Calculated properties

(112̄0)-oriented trigonal Si₂CGe surface in #156, 3.4 Å film by PBEsol -> valence band maximum below the vacuum level 4.89 eV
trigonal ZrTiO₂ in #150 by PBE -> theoretical density 5.995 g/cm^3, average nearest-neighbor distance 2.112 Å, unit-cell edge length a 5.185 Å, unit cell dimension c 6.107 Å, Ti–neighbour distance averaged over the 3 closest atoms 2.141 Å, Zr–neighbour distance averaged over the 3 closest atoms 2.169 Å